Compound, Space group, Method, Result
La2FeO4, I4/mmm, PET-OMat-S (machine-learned potential), shear modulus (Hill average) 47.69 GPa; Young's modulus (Hill average) 126.0 GPa; elastic constant C11 204.7 GPa; elastic constant C12 68.92 GPa; elastic constant C13 73.72 GPa; elastic constant C33 211.0 GPa
ordered RbBr0.75Cl0.25, No. 229, r2SCAN+D4, hole mass (harmonic mean over directions) 1.169 m_e; shear modulus (Hill average) 11.06 GPa; Young's modulus (Hill average) 27.70 GPa; elastic constant C11 40.05 GPa; elastic constant C12 7.86 GPa
4H-Au, -, r2SCAN, density of states at the Fermi level 0.276 states/eV per atom
Hf2SiN4, Cc, HSE06@PBE, calculated band gap 3.54 eV